Calculated properties

Crystal, Symmetry, System, Method, Remark, Result
Cu₂LuO₄, "I4₁/a, #88", "neutral Fᵢ defect, 28-atom simulation cell, with respect to the elemental phases", AM05, doubtful: it includes the strain energy of another functional's geometry, formation energy E_f 0.48 eV
In₃MgBa (100), "I4̄m2, #119", 9.5 Å slab, r²SCAN, -, work function φ 3.53 eV
Zn₃Cu₄, "R3̄, #148", "Al_{Zn} defect, 1/12 substitution", BEEF-vdW, -, N(E) within ~0.4 eV of EF 0.260 states/eV per atom
Sc2Rh5B2Si, P4/mbm, -, r²SCAN, -, unit cell dimension a 9.107 Å; unit-cell parameter c 3.104 Å